Computed values

a-HfO₂ surface, F surface density 6.7 nm⁻², top Hf atom (originally bonded to 5 F and 1 O) carrying 3 H (the surface has 3 F fewer), 1.19 nm² surface cell by r2SCAN+rVV10 (remark: one patch of a glass that a learned potential made; the surface is metastable, as it has a lower form) => Bader charge of the Hf atom 2.56 e, total Bader charge of the ligands -1.76 e, outward displacement of the Hf atom -0.13 Å, length of the Hf atom's shortest bond to the surface 1.97 Å, number of the Hf atom's remaining bonds to the surface 2
gas-phase reaction SiMe(OMe)3 + NH3 → SiMe(NH2)(OMe)2 + MeOH by ωB97M-V//PBE0-D3(BJ) (remark: not checked against measurements) => reaction enthalpy at 298 K 48.1 kJ/mol, Gibbs energy of reaction at 298 K and 1 bar 42 kJ/mol, Gibbs energy of reaction at 500 K and 1 bar 36 kJ/mol, Gibbs energy of reaction at 700 K and 1 bar 29 kJ/mol